First-principles data

When Si(100) 2×1 with both atoms of every dimer bearing one Cl, and F in place of 6.8 Cl per nm² (1.18 nm² cell) is calculated with r²SCAN+rVV10 (remark: from a provisional projection), the initial-state average ICOHP of the back bonds to Si left unbroken, for surface Si that gains 1 added F neighbors is -5.29 eV and the post-modification mean ICOHP of surviving Si-Si back bonds at surface Si bonded to 1 added F is -5.50 eV.